Crystal & Symmetry & Method & Result \\
\hline
Fe3InO6 & Pc & DFT-HSE06 & theoretical smallest direct band-gap energy E$_g$,dir 3.49 eV; theoretical band gap in the presence of spin-orbit coupling 3.46 eV; calculated density 5.88 g/cm³; decomposition energy (negative if stable) 35 meV atom⁻¹ \\
AgGa$_4$SnSb$_3$ & P$\bar{4}$3m & r²SCAN+rVV10 & average volume per atom 26.7 Å³/atom \\
Sc$_3$Se$_4$ & Cmmm & derived from the RPA on formation and cohesion (on r²SCAN's orbitals) & negative of the RPA specific enthalpy of formation 2.852 kJ/g \\
pseudobrookite Fe$_2$TiO$_5$ (011) surface & - & DFT-r2SCAN & γ$_{surf}$ 0.84 J/m^2 \\
Ge$_2$Si & Cmcm & DFT-r2SCAN & theoretical E$_{gap}$ 0.39 eV \\
InMoO$_3$ & Cm & DFT-r2SCAN & calculated density 5.63 g/cm³; decomposition energy (negative if stable) 90 meV atom⁻¹; cohesion energy 5.11 eV atom⁻¹; D(E$_F$) 0.07 per eV per atom \\
RbAgNiF$_6$ & F$\bar{4}$3m & r²SCAN+U & largest atom-resolved magnetic moment 1.48 μB; net magnetization 0.00 T \\
NbPTe3Se & P-1 & r²SCAN+rVV10 & calculated density 6.02 g/cm³; decomposition energy (negative if stable) 112 meV atom⁻¹; cohesion energy 3.76 eV atom⁻¹; D(E$_F$) 0.28 per eV per atom \\